First-principles data

We ran LAK on r2SCAN geometries on an O atom (bonded to 1 In, 1 Ga and 2 Zn; 3.64 Å from the defect) at an O vacancy (charge +2; the missing O was bonded to 1 In, 1 Ga and 2 Zn; nearest metals Zn at 1.9 Å, Ga at 2.0 Å, Zn at 2.4 Å, In at 2.5 Å and Ga at 3.2 Å) in non-crystalline InGaZnO4 (remark: such values missed their lab check; a learned potential made the glass) and found that its quadrupole coupling C_Q of ¹⁷O is 1.81 MHz. When an O atom (bonded to 3 Ga; 3.61 Å from the defect) at an O vacancy holding two H (charge +2; as one H on metal and a hydroxyl; the missing O was bonded to 1 In, 1 Ga and 2 Zn; nearest metals Zn at 1.9 Å, Zn at 2.0 Å, Ga at 2.2 Å, In at 2.4 Å and Ga at 3.5 Å) in amorphous In-Ga-Zn oxide (In:Ga:Zn = 1:4:1) is calculated with LAK on r2SCAN geometries (remark: such values missed their lab check; a learned potential made the glass; the structure isn't a minimum in HSE06), the quadrupole coupling C_Q of ¹⁷O is 5.25 MHz.